Computed values

We ran HSE06 on In2B3P4As (R3m) and found that its volume is 17.0 Å³/atom. We ran HSE12s+SOC on Zn2HfO4 (Imma) and found that its calculated smallest direct gap is 4.777 eV. When ordered In0.5Al0.5P (P3m1) (pressure: 1 GPa) is calculated with PET-OMat-S+D3(BJ) (machine-learned potential), the volume is 22.5 Å³/atom. We ran PBEsol on Zr3PdPtNiAl3 (P-6) (remark: without LO-TO splitting) and found that its top optical phonon is 311 cm-1. We ran r2SCAN on CuSn4 (Ccce) (+2% uniaxial deformation along [010]) and found that its density of states within about 0.2 eV of the Fermi level is 0.403 states/eV per atom and its uniaxial stress, positive in tension is -0.281 GPa. We ran r2SCAN on BaMgSe2 (Cmcm) (on the lattice of BaMgS2) and found that its lowest optical phonon at the zone centre (negative if imaginary) is -44.54 cm⁻¹. When ordered Mg0.75Zn0.25Se (Cm) is calculated with PBEsol, the volume is 25.2 Å³/atom. We ran AM05 on ScCoNiB2 (I-4m2) (with the lattice vectors of YCoNiB2) and found that its density of states within about 0.2 eV of the Fermi level is 0.467 states/eV per atom.